DFT results

Calculations on ordered Hf0.5Ti0.5As0.5P0.5 (P63mc) with vdW-DF3-opt1 yield a DOS within ~0.2 eV of EF of 0.313 states/eV per atom.

With HSE06, we obtain for ZnRh2In (Fm-3m) (on the lattice of FeRh2In) a DOS within ~0.2 eV of EF of 0.260 states/eV per atom and a mean carrier speed at the Fermi energy of 8.509 10⁵ m/s.